Computed values

At the PBEsol level, the (110) surface plane of B2 CdGd (21.0 Å thin film) shows a mean distance to the nearest neighbour of 3.193 Å, a distance between the film's outermost nuclei of 18.40 Å and a shortest distance between two atoms of 3.175 Å.
At the PBEsol level, the (110) surface plane of D03 W3Ta (6.7 Å thin film) shows a mean distance to the nearest neighbour of 2.699 Å, a distance between the film's outermost nuclei of 4.549 Å and a shortest distance between two atoms of 2.679 Å.
According to PBE, the (100) surface of Na5Cl3I2 [C2/m] (12.3 Å film) has a mean distance to the nearest neighbour of 2.779 Å, a distance between the film's outermost nuclei of 12.12 Å and a shortest distance between two atoms of 2.598 Å.
At the PBE+D3(BJ) level, an ultrathin sheet of CdI2-type vanadium(IV) telluride (1 ML) shows a mean distance to the nearest neighbour of 2.682 Å, a height between the outermost atoms of 3.508 Å and a lattice constant a of 3.514 Å.
At the PBEsol level, the (100) surface of NbNiAl2 [I-4m2] (3.8 Å film) shows a mean distance to the nearest neighbour of 2.513 Å, a distance between the film's outermost nuclei of 2.738 Å and a shortest distance between two atoms of 2.462 Å.
At the PBEsol level, the (110) surface plane of fluorite-type platinum dialuminide (6.3 Å thin film) shows a mean distance to the nearest neighbour of 2.509 Å, a distance between the film's outermost nuclei of 4.023 Å and a shortest distance between two atoms of 2.495 Å.
At the PBE level, a slab model of the (100) surface of hafnium monosilicide (ca. 14 Å thick, outermost hafnium exchanged for titanium) shows a mean distance to the nearest neighbour of 2.558 Å, a height between the outermost atoms of 11.79 Å and a distance from a replaced site to the nearest atom of the rest of the film of 2.507 Å.
According to r²SCAN, the (100) surface of WMo5 [C2/m] (3.8 Å film) has a mean distance to the nearest neighbour of 2.450 Å, a distance between the film's outermost nuclei of 2.237 Å and a shortest distance between two atoms of 2.333 Å.
According to PBEsol, the (100) surface plane of tetratantalum hafnium pentacarbide [C2/m] (18.3 Å thin film) has a mean distance to the nearest neighbour of 2.158 Å, a distance between the film's outermost nuclei of 17.09 Å and a shortest distance between two atoms of 2.007 Å.
According to PBEsol, the (001) surface plane of alpha-elemental iron (9.8 Å thin film) has a mean distance to the nearest neighbour of 2.402 Å, a distance between the film's outermost nuclei of 8.347 Å and a shortest distance between two atoms of 2.398 Å.
According to PBEsol, the (10-10) surface plane of cobalt monoaluminide [R-3m] (4.6 Å thin film) has a mean distance to the nearest neighbour of 2.362 Å, a distance between the film's outermost nuclei of 3.826 Å and a shortest distance between two atoms of 2.329 Å.
According to r²SCAN, the (100) surface plane of Pd2CaGe2 [I4/mmm] (4.3 Å thin film) has a mean distance to the nearest neighbour of 2.546 Å, a distance between the film's outermost nuclei of 2.606 Å and a shortest distance between two atoms of 2.463 Å.
According to PBE+D3(BJ), an ultrathin sheet of SnZrSe4 [C2/m] (2-layer) has a mean distance to the nearest neighbour of 2.696 Å, a height between the outermost atoms of 9.345 Å and a mean spacing of the layers of 6.129 Å.
At the PBEsol level, the (010) surface of Na2Ag3Cl5 [C2/m] (7.9 Å film) shows a mean distance to the nearest neighbour of 2.568 Å, a distance between the film's outermost nuclei of 6.451 Å and a shortest distance between two atoms of 2.385 Å.
At the r²SCAN level, the (11-20) surface plane of wurtzite indium monophosphide [P6_3mc] (10.4 Å thin film) shows a mean distance to the nearest neighbour of 2.530 Å, a distance between the film's outermost nuclei of 8.718 Å and a shortest distance between two atoms of 2.491 Å.
According to PBE, a sheet of Pb3GeSe4 has a mean distance to the nearest neighbour of 2.731 Å, a height between the outermost atoms of 2.917 Å, a lattice constant a of 8.900 Å, a lattice constant b of 17.19 Å, a mean distance from Ge to its 3 nearest neighbours of 2.652 Å and a mean distance from Pb to its 3 nearest neighbours of 2.930 Å.
At the PBEsol level, the (010) surface plane of ReSb4 [P-1] (19.4 Å thin film) shows a mean distance to the nearest neighbour of 2.631 Å, a distance between the film's outermost nuclei of 17.41 Å and a shortest distance between two atoms of 2.544 Å.
At the PBEsol level, the (11-20) surface plane of Zn3BeS3Se [P3m1] (3.7 Å thin film) shows a mean distance to the nearest neighbour of 2.172 Å, a distance between the film's outermost nuclei of 2.533 Å and a shortest distance between two atoms of 2.010 Å.
At the PBE+D3(BJ) level, an ultrathin sheet of ZrSSe [P3m1] (5-layer) shows a mean distance to the nearest neighbour of 2.600 Å, a height between the outermost atoms of 26.62 Å and a mean spacing of the layers of 5.892 Å.
At the PBEsol level, the (001) surface plane of WNb2 [Fmmm] (6.9 Å thin film) shows a mean distance to the nearest neighbour of 2.733 Å, a distance between the film's outermost nuclei of 4.425 Å and a shortest distance between two atoms of 2.733 Å.
At the PBE level, the (11-20) surface of Cd2AsCl [P3m1] (6.8 Å film) shows a mean distance to the nearest neighbour of 2.594 Å, a distance between the film's outermost nuclei of 5.157 Å and a shortest distance between two atoms of 2.543 Å.
According to rev-vdW-DF2, a sheet of FeI2 [P-3m1] (2 layers) has a mean distance to the nearest neighbour of 2.803 Å, a height between the outermost atoms of 9.977 Å and a mean spacing of the layers of 6.732 Å.
At the r²SCAN level, the (100) surface of InGa2PAs2 [Imm2] (4.1 Å film) shows a mean distance to the nearest neighbour of 2.374 Å, a distance between the film's outermost nuclei of 2.622 Å and a shortest distance between two atoms of 2.326 Å.
According to PBE, the (100) surface of MgCu2O3 [Pmmn] (8.1 Å film) has a mean distance to the nearest neighbour of 1.902 Å, a distance between the film's outermost nuclei of 6.334 Å and a shortest distance between two atoms of 1.827 Å.